## ZrO2 (P21/c), baddeleyite structure, axes a < b < c, β = 99°, in shear on (110) along [00-1], other stresses relaxed
DFT (r2SCAN) results
strain normal to the shear plane at 11.4% shear strain: -0.1 %
strain normal to the shear plane at 11.8% shear strain: 0.0 %
strain normal to the shear plane at 12.2% shear strain: 0.1 %

## TiO2 (P42/mnm), rutile-type structure, in shear on (001) along [010], other stresses relaxed
DFT (r2SCAN) results
remark: past the first instability in r2SCAN
strain normal to the shear plane at 3.5% shear strain: 0.0 %
strain normal to the shear plane at 7% shear strain: -0.1 %
strain normal to the shear plane at 10.5% shear strain: -0.1 %
strain normal to the shear plane at 14% shear strain: -0.3 %
strain normal to the shear plane at 17.5% shear strain: -0.5 %
strain normal to the shear plane at 21% shear strain: -0.8 %

## CuAl2 (I4/mcm), C16 crystal, shear plane (011), shear direction [11-1], cell otherwise free to relax
DFT (r2SCAN) results
strain normal to the shear plane at 1.4% shear strain: 0.1 %
strain normal to the shear plane at 3.5% shear strain: 0.3 %
strain normal to the shear plane at 5.2% shear strain: 0.9 %
strain normal to the shear plane at 6.1% shear strain: 1.2 %
strain normal to the shear plane at 7% shear strain: 1.5 %
strain normal to the shear plane at 10.5% shear strain: 2.3 %